Relaxed structures from a DFT study of Ga on As's site near the interface of Al2O3 on In0.5Ga0.5As(110)

They can include metastable forms and reference structures, such as a clean host or a free molecule. Learned potentials proposed many of the starting structures, and made any amorphous part.

A periodic cell (Al60As53Ga31H4In24O90, charge -1, net moment 1 μB), relaxed in HSE06:
262
Lattice="11.849 0 0 0 12.4576 0 0.4713 -0.3127 30.4117" pbc="T T T"
As 1.628 4.101 0.163
As 1.614 8.196 0.191
As 7.361 8.25 0.161
As 1.629 12.404 0.309
As 7.82 4.144 0.434
Ga 3.079 6.156 0.49
Ga 9.079 1.908 0.624
Ga 8.909 6.453 0.652
Ga 8.937 10.031 0.695
Ga 2.737 10.26 0.807
As 7.744 12.28 0.81
Ga 2.736 2.066 0.875
H 8.555 12.291 2.092
In 0.207 4.098 2.367
In 0.263 8.191 2.434
In 6.056 8.177 2.445
In 6.107 4.134 2.484
In 0.156 12.326 2.482
As 10.476 1.998 2.624
As 4.452 2.084 2.614
As 4.431 6.132 2.574
As 10.431 6.172 2.559
As 4.404 10.219 2.603
As 10.436 10.212 2.617
In 5.831 12.364 2.675
Ga 8.977 1.963 4.637
As 1.67 4.069 4.577
As 7.637 4.053 4.608
Ga 3.108 6.104 4.649
Ga 9.01 6.137 4.624
As 1.723 8.171 4.609
As 7.602 8.189 4.574
Ga 8.969 10.262 4.622
As 1.708 12.348 4.61
Ga 3.045 2.004 4.682
Ga 3.055 10.258 4.69
As 7.571 12.347 4.654
In 11.932 8.183 6.65
As 10.335 1.942 6.707
As 4.41 1.965 6.745
In 6.034 4.025 6.7
In 11.92 4.027 6.658
As 4.429 6.089 6.721
As 10.341 6.109 6.705
In 6.02 8.167 6.679
As 4.433 10.253 6.733
As 10.34 10.264 6.662
In 11.942 12.337 6.675
In 6.008 12.347 6.765
As 1.654 8.165 8.738
Ga 8.968 10.252 8.723
Ga 8.979 1.932 8.802
Ga 3.006 1.953 8.806
As 1.62 4.012 8.77
As 7.617 4.01 8.784
Ga 3.006 6.077 8.752
Ga 8.973 6.095 8.789
As 7.605 8.166 8.759
Ga 3.028 10.243 8.783
As 1.655 12.32 8.771
As 7.596 12.327 8.827
As 4.395 6.052 10.781
In 5.972 8.126 10.821
In 11.894 8.17 10.814
As 4.435 10.233 10.814
As 10.283 10.231 10.779
As 4.379 1.948 10.869
As 10.301 1.911 10.9
In 6 3.987 10.851
In 11.894 3.99 10.884
As 10.301 6.072 10.885
In 5.981 12.344 10.91
In 11.912 12.291 10.862
Ga 3.05 6.08 12.843
As 1.708 8.172 12.838
Ga 8.884 10.169 12.831
As 1.68 4.019 12.943
Ga 8.843 6.032 12.926
As 7.48 8.094 12.93
Ga 3.121 10.233 12.905
As 1.756 12.302 12.878
Ga 3.048 1.942 12.979
Ga 8.899 1.876 12.986
As 7.491 3.949 12.999
As 7.491 12.29 13.024
In 11.79 8.209 14.754
In 11.826 12.114 14.759
As 10.463 1.899 14.921
As 10.274 6.078 14.939
Ga 10.078 10.249 14.881
In 11.919 4.034 15.007
As 4.279 6.077 14.98
As 4.458 10.247 15.022
In 5.866 3.974 15.11
In 5.962 8.103 15.099
As 4.316 1.867 15.163
In 6.158 -0.109 15.354
Ga 2.494 6.338 16.692
Ga 2.742 9.903 16.757
As 7.826 3.818 16.904
Ga 8.909 6.02 17.01
Ga 8.923 10.212 16.973
As 1.55 12.153 16.979
Ga 2.691 1.977 17.06
As 1.011 8.212 17.065
Ga 9.403 1.758 17.151
As 1.341 4.151 17.327
As 7.504 8.026 17.252
As 7.732 -0.041 17.47
H 7.116 3.824 18.241
H 3.51 9.497 18.185
O 3.503 6.685 18.28
O 10.433 9.998 18.292
O 10.548 2.679 18.454
Al 11.467 11.397 18.535
O 9.873 5.519 18.819
O 3.423 1.503 18.876
O 10.584 0.297 19.014
Al 11.117 4.277 18.967
O 5.002 4.163 19.116
Al 2.207 0.145 19.334
Al 3.826 5.408 19.421
Al 3.889 8.034 19.393
O 5.272 9.145 19.628
O 8.088 10.001 19.645
Al 7.117 8.553 19.665
O 0.902 11.179 19.728
Al 9.832 9.294 19.807
Al 11.155 1.675 19.899
O 8.868 7.801 19.909
Al 4.054 2.769 19.958
O 6.303 11.655 20.098
O 1.142 1.372 20.232
O 2.827 4.164 20.215
Al 9.026 6.15 20.25
O 3.296 11.334 20.264
O 5.966 2.393 20.421
Al 6.263 4.122 20.372
O 4.587 6.673 20.414
O 2.363 8.449 20.353
Al 4.946 10.681 20.434
O 7.371 5.492 20.525
O 0.831 5.847 20.496
Al 1.969 10.159 20.589
O 10.979 3.636 20.666
O 11.366 8.624 20.746
Al 6.383 0.76 20.76
Al 8.23 11.251 20.825
Al 0.878 7.504 20.955
O 9.982 10.706 20.987
O 8.107 0.607 21.104
O 6.769 8.04 21.434
Al 1.712 4.705 21.479
O 3.578 2.185 21.627
Al 5.936 6.446 21.56
O 10.71 1.229 21.666
Al 1.879 1.85 21.754
O 9.892 6.005 21.85
O 5.438 4.624 21.871
Al 11.212 10.015 22.026
O 5.333 0.5 22.11
Al 9.068 1.483 22.226
Al 10.306 4.274 22.177
O 1.248 10.048 22.195
O 5.006 10.271 22.2
O 1.185 3.267 22.486
O 7.728 10.581 22.455
O 8.828 3.225 22.588
Al 6.484 9.32 22.602
O 2.659 5.502 22.743
O 0.634 7.193 22.779
O 1.455 0.572 22.933
Al 11.517 0.474 23.038
Al 4.85 2.059 22.951
Al 10.689 7.229 23.001
O 5.199 6.695 23.141
Al 4.355 5.115 23.321
O 10.485 8.944 23.271
Al 4.816 11.72 23.299
O 11.116 11.314 23.378
O 8.973 0.518 23.711
O 11.202 4.45 23.682
Al 1.992 9.734 23.752
O 6.519 2.108 23.854
Al 2.007 6.692 23.933
O 2.934 8.265 23.894
O 4.316 3.489 24.014
Al 7.989 11.469 23.982
O 4.117 0.844 24.135
Al 7.7 3.419 24.074
O 6.172 8.788 24.233
O 3.193 11.021 24.156
O 11.221 1.635 24.327
Al 0.521 3.053 24.258
O 6.297 11.825 24.28
Al 4.569 7.709 24.429
Al 2.387 0.58 24.465
O 6.988 4.838 24.643
O 10.157 6.734 24.61
Al 10.765 10.11 24.649
O 2.091 2.271 24.937
O 3.658 6.084 24.917
O 0.746 9.754 24.97
O 8.907 10.381 25.002
Al 6.169 0.897 25.208
Al 9.579 1.368 25.206
Al 11.281 5.382 25.238
O 8.892 3.008 25.335
O 0.956 6.436 25.407
Al 3.725 2.814 25.525
O 12.129 3.882 25.828
Al 6.586 8.538 25.942
O 7.801 0.606 25.959
Al 3.302 11.049 26.003
O 2.084 -0.132 26.055
O 7.564 7.045 26.09
Al 9.316 7.055 26.142
O 4.865 8.182 26.168
O 5.066 1.838 26.308
Al 6.892 5.349 26.287
O 10.805 10.329 26.434
O 4.904 11.333 26.364
Al 3.829 5.643 26.639
O 3.036 4.014 26.704
O 10.252 5.681 26.75
Al 0.686 9.963 26.813
Al 9.011 10.125 26.81
O 10.156 1.488 26.857
O 2.537 9.729 26.881
O 7.179 9.832 26.973
Al 9.035 3.089 27.147
O 5.415 5.439 27.08
Al 1.363 3.697 27.209
Al 1.229 6.841 27.151
O 9.48 8.385 27.281
O 2.944 6.984 27.45
O 7.773 4.335 27.473
Al 3.78 8.594 27.545
O 12.183 8.287 27.604
Al 7.945 0.383 27.716
Al 5.77 10.722 27.732
Al 1.793 0.371 27.815
O 0.98 2.022 27.817
O 0.792 5.285 27.944
O 0.536 11.503 27.968
O 9.099 11.519 27.971
Al 4.995 1.232 28.053
Al 11.125 1.901 28.244
O 6.31 -0.1 28.265
O 3.421 0.61 28.261
O 8.099 2.023 28.273
O 10.437 3.545 28.324
Al 10.906 5.238 28.335
Al 10.689 8.266 28.615
O 4.786 9.555 28.565
Al 6.99 3.345 28.833
Al 10.751 11.511 28.761
O 5.477 2.589 28.986
O 10.537 6.617 29.348
O 10.718 0.741 29.488
O 10.588 9.837 29.467
H 4.622 5.848 29.75

A periodic cell (Al60As53Ga31H4In24O90, charge -1, net moment 1 μB), relaxed in HSE06:
262
Lattice="11.849 0 0 0 12.4576 0 0.4713 -0.3127 30.4117" pbc="T T T"
As 1.654 4.138 0.13
As 1.629 8.238 0.178
As 7.36 8.256 0.164
As 1.641 -0.004 0.294
As 7.815 4.135 0.423
Ga 3.101 6.2 0.473
Ga 9.072 1.899 0.639
Ga 8.899 6.45 0.649
Ga 8.946 10.018 0.706
Ga 2.74 10.308 0.799
As 7.746 12.274 0.81
Ga 2.773 2.112 0.852
H 8.567 12.281 2.086
In 0.233 4.139 2.342
In 0.283 8.226 2.43
In 6.124 4.177 2.493
As 10.448 6.206 2.541
In 6.066 8.221 2.453
In 0.179 12.371 2.477
As 10.499 2.041 2.609
As 4.471 2.129 2.606
As 4.447 6.176 2.562
As 4.418 10.269 2.583
As 10.463 10.252 2.607
In 5.85 12.41 2.682
As 1.735 -0.045 4.601
As 7.606 -0.043 4.644
Ga 9.009 2.031 4.63
As 1.695 4.133 4.557
As 7.669 4.122 4.605
Ga 3.134 6.168 4.643
Ga 9.044 6.203 4.62
As 1.746 8.232 4.606
As 7.636 8.256 4.562
Ga 9.004 10.328 4.62
Ga 3.071 2.07 4.677
Ga 3.081 10.321 4.672
In 0.111 4.115 6.65
In 0.135 -0.032 6.68
As 10.376 2.031 6.691
As 4.453 2.053 6.73
In 6.073 4.115 6.704
As 4.468 6.179 6.709
As 10.38 6.196 6.697
In 0.124 8.268 6.667
In 6.065 8.252 6.675
As 4.477 10.338 6.697
As 10.383 10.351 6.654
In 6.051 -0.024 6.759
As 1.677 4.125 8.749
Ga 3.056 6.191 8.749
As 7.657 8.272 8.749
Ga 3.079 10.35 8.745
Ga 9.022 10.359 8.723
As 1.712 -0.027 8.764
As 7.649 -0.022 8.812
Ga 9.027 2.043 8.789
Ga 3.061 2.067 8.799
As 7.664 4.12 8.783
Ga 9.026 6.203 8.793
As 1.7 8.277 8.755
As 4.44 6.177 10.783
In 6.031 8.239 10.815
As 4.496 10.353 10.752
As 10.347 10.364 10.773
In 6.019 0.019 10.881
In 11.979 -0.038 10.868
As 10.38 2.047 10.863
As 4.432 2.084 10.864
In 6.067 4.126 10.872
In 11.976 4.117 10.878
As 10.39 6.204 10.874
In 11.965 8.307 10.864
Ga 3.179 10.371 12.826
Ga 8.923 10.379 12.805
As 1.786 -0.039 12.906
Ga 8.988 2.045 12.942
As 1.748 4.132 12.945
Ga 3.095 6.212 12.852
Ga 8.994 6.234 12.95
As 1.761 8.313 12.905
As 7.576 8.253 12.899
As 7.567 0.029 12.958
Ga 3.117 2.047 12.991
As 7.629 4.145 12.981
Ga 10.1 10.322 14.846
As 4.619 10.432 14.833
In 11.875 12.198 14.84
As 10.514 2.007 14.901
In 11.987 4.144 15.013
As 4.364 6.194 14.963
As 10.456 6.294 14.992
In 6.011 8.236 15.024
In 12.012 8.497 15.001
As 4.456 2.015 15.132
In 5.979 4.111 15.052
In 6.277 0.026 15.289
Ga 2.608 6.477 16.699
Ga 3.132 10.412 16.748
As 1.625 -0.062 16.917
As 7.891 3.877 16.896
Ga 8.938 10.191 16.932
Ga 2.803 2.044 17.013
Ga 8.982 6.067 16.963
Ga 9.491 1.825 17.147
As 7.5 8.039 17.213
As 1.495 8.578 17.193
As 1.452 4.271 17.307
As 7.816 0.001 17.447
H 4.141 10.589 17.971
H 7.144 3.973 18.21
O 3.575 6.601 18.346
O 10.725 2.715 18.404
O 10.32 9.906 18.351
O 9.933 5.489 18.836
O 3.401 1.44 18.911
Al 11.244 4.321 18.987
O 10.437 0.386 19.121
O 4.983 4.039 19.154
Al 10.975 11.269 19.234
Al 2.102 0.12 19.275
Al 3.788 5.254 19.419
Al 3.843 7.817 19.588
Al 7.017 8.397 19.634
O 5.135 8.998 19.596
O 8.026 9.822 19.739
O 0.791 11.139 19.735
Al 9.715 9.054 19.777
Al 11.139 1.75 19.935
O 8.745 7.612 19.897
Al 4.021 2.657 20.005
O 6.267 11.539 20.078
O 2.782 4.051 20.246
Al 8.997 5.979 20.25
O 1.093 1.329 20.263
Al 4.848 10.594 20.319
O 3.193 11.259 20.258
O 5.935 2.279 20.443
Al 6.232 3.992 20.414
O 2.301 8.349 20.391
O 0.764 5.719 20.479
O 4.51 6.472 20.539
Al 1.886 10.088 20.548
O 7.343 5.348 20.559
O 10.929 3.565 20.681
O 11.265 8.486 20.733
Al 6.318 0.649 20.759
O 10.052 10.683 20.811
Al 8.098 11.165 20.787
Al 0.805 7.385 20.953
O 8.041 0.49 21.133
O 6.676 7.917 21.412
Al 1.67 4.599 21.501
Al 5.924 6.293 21.62
O 10.673 1.187 21.712
O 3.538 2.116 21.689
Al 1.843 1.762 21.784
O 5.432 4.477 21.933
O 9.842 5.891 21.866
Al 11.172 9.912 22.004
O 5.248 0.396 22.086
O 4.969 10.174 22.11
Al 9.015 1.381 22.237
Al 10.242 4.159 22.213
O 1.181 9.941 22.168
O 7.743 10.459 22.422
O 1.129 3.177 22.517
O 8.758 3.116 22.606
Al 6.437 9.235 22.553
O 2.616 5.406 22.753
O 0.573 7.081 22.764
O 1.413 0.483 22.965
Al 4.82 1.954 22.993
Al 10.629 7.128 22.997
Al 11.469 0.397 23.065
O 5.189 6.562 23.194
O 10.415 8.854 23.224
Al 4.758 11.591 23.24
Al 4.311 5.003 23.349
O 11.039 11.219 23.318
O 8.937 0.415 23.722
O 11.136 4.349 23.715
Al 1.956 9.643 23.727
O 6.453 1.956 23.89
Al 1.96 6.599 23.936
O 2.887 8.165 23.853
Al 7.948 11.368 23.963
Al 7.613 3.281 24.102
O 4.279 3.394 24.058
O 3.191 10.888 24.138
O 4.094 0.718 24.166
O 6.118 8.713 24.19
O 6.25 11.674 24.205
Al 0.47 2.966 24.296
O 11.187 1.529 24.381
Al 4.519 7.624 24.417
Al 2.35 0.537 24.485
O 10.117 6.667 24.614
Al 10.714 10.023 24.618
O 6.949 4.73 24.654
O 3.589 6.009 24.927
O 0.695 9.672 24.929
O 2.063 2.212 24.962
O 8.863 10.268 24.974
Al 9.514 1.26 25.225
Al 6.013 0.673 25.257
O 8.828 2.895 25.349
Al 11.232 5.306 25.254
O 0.9 6.369 25.405
Al 3.69 2.761 25.581
O 12.092 3.815 25.855
Al 6.546 8.48 25.903
O 2.054 -0.215 26.047
O 7.713 0.458 25.959
Al 3.313 11.005 25.977
O 7.519 6.985 26.069
Al 9.269 6.997 26.142
O 4.819 8.142 26.139
O 5.018 1.781 26.339
Al 6.85 5.281 26.282
O 4.918 11.42 26.319
O 10.77 10.291 26.394
O 2.991 3.962 26.743
Al 3.778 5.587 26.651
O 10.192 5.616 26.752
O 2.519 9.686 26.833
Al 0.655 9.923 26.778
Al 8.976 10.07 26.789
O 10.083 1.388 26.878
O 7.132 9.785 26.929
O 5.372 5.399 27.07
Al 1.179 6.792 27.145
Al 8.98 3.021 27.151
Al 1.319 3.645 27.253
O 9.446 8.337 27.267
O 2.896 6.939 27.443
O 7.727 4.277 27.479
Al 3.735 8.543 27.525
O 12.149 8.25 27.582
Al 7.914 0.317 27.718
Al 5.75 10.702 27.693
Al 1.762 0.299 27.829
O 0.942 1.953 27.819
O 0.737 5.245 27.948
O 0.503 11.436 27.957
O 9.065 11.444 27.971
Al 4.966 1.182 28.078
O 3.397 0.537 28.243
Al 11.085 1.83 28.234
O 6.282 -0.153 28.294
O 8.04 1.963 28.272
O 10.4 3.478 28.306
Al 10.851 5.181 28.337
O 4.739 9.55 28.494
Al 10.658 8.227 28.603
Al 10.719 11.457 28.76
Al 6.952 3.293 28.851
O 5.435 2.539 29.024
O 10.507 6.58 29.333
O 10.697 0.68 29.487
O 10.576 9.789 29.462
H 4.644 5.898 29.731

A periodic cell (Al60As53Ga31H4In24O90, charge -2), relaxed in HSE06:
262
Lattice="11.849 0 0 0 12.4576 0 0.4713 -0.3127 30.4117" pbc="T T T"
As 1.616 4.104 0.165
As 1.604 8.203 0.197
As 7.363 8.251 0.159
As 1.619 12.407 0.311
As 7.819 4.145 0.436
Ga 3.069 6.159 0.493
Ga 9.079 1.908 0.625
Ga 8.911 6.454 0.65
Ga 8.94 10.032 0.691
Ga 2.728 10.266 0.817
As 7.742 12.281 0.808
Ga 2.725 2.069 0.878
H 8.55 12.291 2.091
In 0.202 4.105 2.375
In 0.258 8.198 2.447
In 6.053 8.184 2.446
In 6.101 4.142 2.488
In 0.151 12.332 2.491
As 10.47 2.004 2.626
As 4.444 2.092 2.61
As 4.424 6.141 2.572
As 10.425 6.179 2.562
As 4.398 10.226 2.606
As 10.429 10.219 2.618
In 5.825 12.372 2.678
Ga 8.967 1.974 4.642
As 1.661 4.081 4.582
As 7.626 4.066 4.613
Ga 9 6.151 4.632
As 1.713 8.182 4.622
As 7.589 8.202 4.579
Ga 8.96 10.272 4.629
As 1.701 12.357 4.616
Ga 3.038 2.016 4.686
Ga 3.102 6.117 4.654
Ga 3.05 10.268 4.7
As 7.561 12.358 4.656
As 4.398 1.982 6.746
As 10.326 1.955 6.706
In 6.022 4.043 6.713
In 11.904 4.046 6.665
As 4.415 6.107 6.725
As 10.326 6.128 6.71
In 6.013 8.183 6.697
In 11.923 8.199 6.675
As 4.421 10.268 6.742
As 10.327 10.279 6.666
In 11.933 12.348 6.687
In 5.998 12.361 6.775
Ga 8.967 10.269 8.746
Ga 8.969 1.947 8.81
Ga 2.976 1.981 8.804
As 1.596 4.042 8.774
As 7.612 4.027 8.787
Ga 2.987 6.105 8.763
Ga 8.964 6.118 8.81
As 1.625 8.188 8.773
As 7.594 8.187 8.774
Ga 3.011 10.256 8.801
As 1.641 12.338 8.78
As 7.584 12.343 8.835
As 4.395 6.067 10.769
As 4.413 10.242 10.827
As 10.256 10.261 10.812
In 5.923 -0.082 10.893
As 10.289 1.932 10.9
As 4.339 1.979 10.855
In 5.985 4.001 10.853
In 11.876 4.016 10.904
As 10.29 6.103 10.903
In 5.97 8.143 10.857
In 11.886 8.205 10.892
In 11.899 12.305 10.883
Ga 3.048 6.093 12.834
As 1.676 4.026 12.947
As 1.699 8.149 12.905
As 7.496 8.159 12.948
Ga 3.087 10.223 12.925
Ga 8.832 10.325 12.877
As 1.721 12.299 12.911
As 7.409 -0.076 13.004
Ga 3.015 1.935 12.98
Ga 8.869 1.924 12.984
As 7.477 3.997 12.994
Ga 8.842 6.079 12.964
In 11.708 8.265 14.796
Ga 10.095 10.174 14.844
In 11.721 12.113 14.758
As 10.44 1.928 14.901
In 11.913 4.029 15.017
As 4.282 6.071 14.971
As 10.296 6.051 14.953
As 4.44 10.246 15.038
In 5.852 3.97 15.105
In 5.955 8.106 15.099
As 4.295 1.867 15.161
In 6.137 -0.1 15.372
Ga 2.511 6.326 16.691
Ga 2.71 9.86 16.763
As 7.805 3.839 16.908
Ga 8.931 10.278 16.924
Ga 8.905 6.031 16.986
As 1.538 12.139 16.969
Ga 9.356 1.797 17.107
Ga 2.672 1.959 17.056
As 1.016 8.142 17.084
As 7.511 8.038 17.239
As 1.348 4.132 17.333
As 7.707 -0.001 17.498
H 7.105 3.811 18.25
H 3.51 9.474 18.198
O 3.55 6.661 18.268
O 10.438 9.999 18.279
O 10.534 2.653 18.44
Al 11.472 11.392 18.527
O 9.875 5.501 18.812
O 3.432 1.487 18.88
Al 11.109 4.25 18.938
O 10.581 0.267 19.055
O 5.011 4.146 19.119
Al 2.208 0.128 19.318
Al 3.841 5.395 19.419
Al 3.898 8.022 19.376
Al 7.127 8.539 19.647
O 5.283 9.127 19.631
O 8.094 9.99 19.64
O 0.908 11.161 19.726
Al 9.837 9.289 19.785
Al 11.154 1.662 19.89
O 8.88 7.792 19.904
Al 4.061 2.754 19.953
O 6.312 11.631 20.109
O 1.146 1.358 20.227
O 2.84 4.152 20.218
Al 9.035 6.139 20.236
O 3.304 11.321 20.265
O 5.975 2.384 20.435
Al 6.275 4.111 20.368
O 4.589 6.661 20.422
O 2.377 8.433 20.359
Al 4.95 10.661 20.43
O 7.38 5.482 20.526
O 0.843 5.836 20.506
O 10.984 3.619 20.649
Al 1.979 10.144 20.578
Al 6.393 0.747 20.743
O 11.372 8.608 20.748
Al 8.238 11.238 20.816
Al 0.89 7.494 20.941
O 9.983 10.687 20.988
O 8.114 0.593 21.106
O 6.783 8.028 21.43
Al 1.725 4.694 21.476
O 3.586 2.174 21.627
Al 5.947 6.438 21.553
O 10.72 1.23 21.672
Al 1.886 1.837 21.742
O 9.903 5.993 21.841
O 5.452 4.612 21.874
Al 11.221 10.002 22.015
O 5.349 0.492 22.107
Al 9.075 1.474 22.221
Al 10.32 4.263 22.16
O 1.257 10.04 22.189
O 5.014 10.259 22.202
O 1.194 3.254 22.481
O 7.736 10.57 22.452
O 8.838 3.217 22.585
Al 6.494 9.308 22.592
O 2.669 5.487 22.747
O 0.646 7.189 22.776
O 1.466 0.565 22.931
Al 4.865 2.052 22.939
Al 11.528 0.466 23.033
Al 10.7 7.224 22.983
O 5.213 6.685 23.14
Al 4.367 5.105 23.314
O 10.497 8.936 23.271
Al 4.831 11.713 23.29
O 11.126 11.307 23.373
O 8.979 0.512 23.711
O 11.21 4.437 23.672
Al 2.002 9.727 23.742
O 6.531 2.104 23.852
Al 2.016 6.686 23.924
O 2.945 8.258 23.893
O 4.33 3.481 24.011
Al 7.999 11.46 23.972
O 4.132 0.839 24.133
Al 7.714 3.414 24.067
Al 0.531 3.043 24.248
O 6.184 8.78 24.228
O 3.202 11.016 24.151
O 11.234 1.622 24.33
O 6.309 11.818 24.281
Al 4.58 7.7 24.423
Al 2.401 0.573 24.458
O 7.003 4.83 24.644
O 10.168 6.725 24.596
Al 10.777 10.104 24.642
O 2.102 2.263 24.936
O 3.671 6.078 24.915
O 0.76 9.751 24.966
O 8.917 10.377 24.998
Al 6.179 0.895 25.201
Al 9.591 1.362 25.201
Al 11.29 5.374 25.223
O 8.905 3.002 25.331
O 0.965 6.428 25.401
Al 3.736 2.805 25.518
O 12.139 3.876 25.818
Al 6.597 8.533 25.936
O 7.807 0.608 25.961
Al 3.311 11.039 25.995
O 2.097 -0.137 26.052
O 7.576 7.04 26.086
Al 9.328 7.05 26.129
O 4.876 8.176 26.163
O 5.075 1.831 26.305
Al 6.903 5.344 26.285
O 10.816 10.324 26.429
O 4.91 11.323 26.365
Al 3.84 5.637 26.634
O 3.048 4.007 26.7
O 10.262 5.676 26.74
Al 0.697 9.957 26.806
Al 9.022 10.12 26.803
O 10.164 1.482 26.855
O 2.547 9.722 26.879
O 7.189 9.825 26.97
Al 9.044 3.08 27.142
O 5.426 5.436 27.081
Al 1.238 6.835 27.142
Al 1.373 3.691 27.198
O 9.492 8.379 27.27
O 2.953 6.978 27.446
O 7.783 4.327 27.471
Al 3.791 8.587 27.54
O 12.193 8.28 27.598
Al 7.952 0.378 27.714
Al 5.78 10.713 27.729
Al 1.803 0.366 27.809
O 0.989 2.018 27.811
O 0.801 5.279 27.936
Al 5.004 1.225 28.049
O 0.547 11.498 27.963
O 9.108 11.514 27.965
Al 11.134 1.896 28.241
O 6.319 -0.108 28.264
O 3.429 0.606 28.263
O 8.111 2.017 28.276
O 10.445 3.541 28.319
Al 10.915 5.233 28.326
Al 10.697 8.261 28.607
O 4.799 9.544 28.561
Al 7.001 3.34 28.831
Al 10.76 11.507 28.755
O 5.488 2.584 28.98
O 10.543 6.612 29.339
O 10.725 0.735 29.483
O 10.595 9.832 29.46
H 4.605 5.849 29.746
